At the GGA-PBEsol level, a neutral B monovacancy (V_B) (site 1 of 2) in MgHfB4 (Pmmm) (24-atom cell) shows a density of states within about 0.4 eV of the Fermi energy of 0.237 states/eV per atom. According to r2SCAN meta-GGA, a neutral Se monovacancy (V_Se) (site 2 of 3) in NbWSe3Te (P3m1) (24-atom cell) (remark: doubtful) has a density of states within about 0.4 eV of the Fermi energy of 0.244 states/eV per atom.